DFT results

Q: What does SevenNet-l3i5 (machine-learned potential) give for PtGaAl₂ [Cmcm, no. 63] (remark: without LO-TO splitting)?
A: The highest optical phonon frequency at Γ is 329 cm⁻¹.

Q: What does DFT (r2SCAN) give for TiVSi [P4/nmm, no. 129] (+2% axial strain in the [100] direction)?
A: The density of electronic states g(E) within roughly 0.2 eV on either side of the Fermi level is 0.500 states/eV per atom, the strain energy E_s is -0.726 meV atom⁻¹ and the applied uniaxial stress (σ > 0 for tension) is -0.591 GPa.